First-principles data

bare Al(110) following nitrogen adsorption, 17.8 × 10¹⁴ cm⁻² N added (simulation cell with a 0.90 nm² cross-section parallel to the surface) was studied in RPBE//r2SCAN+rVV10 (remark: a rebuilt layer, which a real surface needn't reach; r2SCAN+rVV10 missed its lab check on level shifts), where its surface work function equals 3.17 eV and its ΔWF vs. unmodified surface equals -0.86 eV.
A free-standing 1.72 nm diameter [110] nanowire of Pt [Fm-3m] (43 atoms per repeat) was studied in r2SCAN on rescaled PBEsol geometries (remark: this method missed its lab check on elements' work functions), where its Φ equals 5.58 eV.
a coherent epitaxial Re film on Hf(0001) (θ = 2 ML) was studied in r2SCAN+rVV10 (remark: the slab's magnetism may be an artefact), where its surface work function equals 4.57 eV, its shortest distance between the first layer and substrate Hf atoms equals 2.94 Å, its layer-resolved Hirshfeld spin moment per atom of the top layer, absolute value equals 0.00 μ_B and its Ed − EF of the surface layer equals -1.02 eV.
Within rev-vdW-DF2, a layer of I adatoms on Si-terminated ZrSi2(021) (lattice parameters c < a < b) (0.92 nm² of surface per periodic cell) is found to have a work function Φ at 1.1 nm⁻² of 4.74 eV, a mean Bader charge per adsorbate at 1.1 per nm² of -0.44 e, a work function Φ at 2.2 nm⁻² of 4.54 eV, a mean Bader charge per adsorbate at 2.2 per nm² of -0.44 e, a work function Φ at 3.3 nm⁻² of 4.34 eV and a mean Bader charge per adsorbate at 3.3 per nm² of -0.43 e.
An unsupported Ø 0.65 nm nanowire with [10-10] axial orientation, made of WC [P-6m2, #187] (wire stoichiometry W8C8, 16 atoms in the 1D unit cell) was studied in PBEsol on rescaled r2SCAN geometries (remark: this method missed its lab check on elements' work functions; counted from a Fermi level inside its gap), where its Φ equals 4.46 eV.
the N(CH3)2 overlayer on ScSi(010) (mixed Sc/Si termination, c < a < b) (1.16 nm² of surface per periodic cell) was studied in rev-vdW-DF2, where its work function Φ at 0.9 nm⁻² equals 3.01 eV, its mean Bader charge per adsorbate at 0.9 per nm² equals -0.77 e, its work function Φ at 1.7 nm⁻² equals 3.07 eV, its mean Bader charge per adsorbate at 1.7 per nm² equals -0.76 e, its work function Φ at 2.6 nm⁻² equals 3.11 eV and its mean Bader charge per adsorbate at 2.6 per nm² equals -0.75 e.
An unsupported Ø 0.81 nm nanowire with [10-10] axial orientation, made of MoP [P-6m2, #187] (wire stoichiometry Mo10P10, 20 atoms in the 1D unit cell) was studied in PBEsol on rescaled r2SCAN geometries (remark: this method missed its lab check on elements' work functions; partly reconstructed from the ideal cut; counted from a Fermi level inside its gap), where its Φ equals 4.58 eV.
atomic chlorine adsorbed as a layer on Co(0001) (0.85 nm² of surface per periodic cell) was studied in rev-vdW-DF2, where its work function Φ at 1.2 nm⁻² equals 5.17 eV, its mean Bader charge per adsorbate at 1.2 per nm² equals -0.50 e, its work function Φ at 2.4 nm⁻² equals 5.16 eV, its mean Bader charge per adsorbate at 2.4 per nm² equals -0.50 e, its work function Φ at 4.7 nm⁻² equals 5.20 eV and its mean Bader charge per adsorbate at 4.7 per nm² equals -0.49 e.
Within RPBE//r2SCAN+rVV10, bare W(110) following oxygen adsorption, 4.7 × 10¹⁴ cm⁻² O added (simulation cell with a 0.85 nm² cross-section parallel to the surface) (remark: r2SCAN+rVV10 missed its lab check on level shifts) is found to have a surface work function of 4.67 eV and a ΔWF vs. unmodified surface of 0.03 eV.
Within rev-vdW-DF2, an adlayer of CH3C on Al-terminated Al3Ti(110) (1.4 nm² cell) (remark: the surface itself rearranges; at best metastable in rev-vdW-DF2) is found to have a work function Φ at 8.6 nm⁻² of 3.63 eV.
Within rev-vdW-DF2//r2SCAN+rVV10, bare Cu(111) following fluorine adsorption, 27.3 × 10¹⁴ cm⁻² F added (simulation cell with a 0.66 nm² cross-section parallel to the surface) (remark: a rebuilt layer, which a real surface needn't reach; its electronic state is in doubt; r2SCAN+rVV10 missed its lab check on level shifts) is found to have a surface work function of 6.25 eV and a ΔWF vs. unmodified surface of 1.19 eV.
Within PBEsol on rescaled r2SCAN geometries, a freestanding 0.61 nm (100) film of ScAl3 [Pm-3m, #221] (ordered array of 6 oxygen adatoms per nm² on the upper face of 3 atomic layers ending in aluminum on both sides) (remark: this method missed its lab check on elements' work functions) is found to have a work function Φ averaged over both faces of 4.83 eV.
Within rev-vdW-DF2//r2SCAN+rVV10, initially bare Mo(110), after adsorbing 1.2 N per nm² (0.84 nm² cell) (remark: r2SCAN+rVV10 missed its lab check on level shifts) is found to have a surface work function of 4.89 eV and a ΔWF vs. unmodified surface of 0.12 eV.
an adlayer of BH on Rh(211) (1.07 nm² cell) was studied in rev-vdW-DF2, where its work function Φ at 11.2 nm⁻² equals 5.49 eV, its mean Bader charge per adsorbate at 11.2 per nm² equals 0.17 e, its work function Φ at 16.9 nm⁻² equals 5.20 eV, its mean Bader charge per adsorbate at 16.9 per nm² equals 0.17 e, its work function Φ at 18.7 nm⁻² equals 5.12 eV and its mean Bader charge per adsorbate at 18.7 per nm² equals 0.15 e.
pseudomorphic Zr on Ti(0001) (2 monolayers) was studied in r2SCAN+rVV10 (remark: the slab's magnetism may be an artefact), where its surface work function equals 4.51 eV, its shortest distance between the first layer and substrate Ti atoms equals 3.04 Å, its layer-resolved Hirshfeld spin moment per atom of the top layer, absolute value equals 0.48 μ_B and its Ed − EF of the surface layer equals 1.69 eV.
Within rev-vdW-DF2, a MeCp* layer on Ir(211) (1.82 nm² of surface per periodic cell) (remark: a forced packing, past saturation) is found to have a work function Φ at 3.8 nm⁻² of 3.85 eV, a mean Bader charge per adsorbate at 3.8 per nm² of -0.20 e, a work function Φ at 4.4 nm⁻² of 4.12 eV and a mean Bader charge per adsorbate at 4.4 per nm² of -0.22 e.
NiAl (110) surface, bare before adsorption, with 17.3 × 10¹⁴ O atoms/cm² adsorbed (simulation cell with a 0.92 nm² cross-section parallel to the surface) was studied in rev-vdW-DF2//r2SCAN+rVV10 (remark: a rebuilt layer, which a real surface needn't reach; r2SCAN+rVV10 missed its lab check on level shifts; r2SCAN+rVV10's magnetism here may be an artefact), where its surface work function equals 6.21 eV and its ΔWF vs. unmodified surface equals 1.32 eV.
Within r²SCAN, a freestanding 1.06 nm (110) film of AlIr [Pm-3m, #221] (slab of 5 atomic layers, ordered F adlayer (7.9 atoms/nm²) on the top surface) (remark: this method missed its lab check on elements' work functions) is found to have a work function Φ averaged over both faces of 5.63 eV.
a coherent epitaxial Ag film on Rh(100) (θ = 2 ML) was studied in r2SCAN+rVV10, where its surface work function equals 4.41 eV, its shortest distance between the first layer and substrate Rh atoms equals 2.86 Å, its Bader charge q per atom, first atomic layer equals 0.05 e, its layer-resolved Hirshfeld spin moment per atom of the top layer, absolute value equals 0.00 μ_B and its Ed − EF of the surface layer equals -4.52 eV.
Within PBEsol on rescaled r2SCAN geometries, a freestanding 0.62 nm (111) film of NiSi2 [Fm-3m, #225] (6 atomic layers, Si termination top and bottom, bulk-truncated d12(Si–Ni) = 0.78 Å, ordered Cl adatoms (8 nm⁻²) on the top face only) (remark: this method missed its lab check on elements' work functions) is found to have a work function Φ averaged over both faces of 5.50 eV.
Within rev-vdW-DF2, one Cu atom on free-standing monolayer 1H-TaS2 with one S vacancy in the upper face (where it lands from above, in a periodic sheet of 47 atoms) is found to have an adatom-side work function of 5.87 eV.
An unsupported Ø 0.8 nm nanowire with [110] axial orientation, made of AlRu [Pm-3m, #221] (wire stoichiometry Al8Ru8, 16 atoms in the 1D unit cell) was studied in r²SCAN (remark: this method missed its lab check on elements' work functions; magnetic here, unlike the bulk, perhaps spuriously), where its Φ equals 4.26 eV.
Within r²SCAN, a freestanding 0.68 nm (110) film of MoSi2 [I4/mmm, #139] (3 ML thick) (remark: this method missed its lab check on elements' work functions) is found to have a Φ of 4.17 eV.
an adlayer of Me-amd on Ni(111) (1.32 nm² cell, Me-amd: N,N'-dimethylacetamidinate) was studied in rev-vdW-DF2, where its work function Φ at 3.0 nm⁻² equals 3.04 eV, its mean Bader charge per adsorbate at 3.0 per nm² equals -0.46 e, its work function Φ at 3.8 nm⁻² equals 2.85 eV and its mean Bader charge per adsorbate at 3.8 per nm² equals -0.48 e.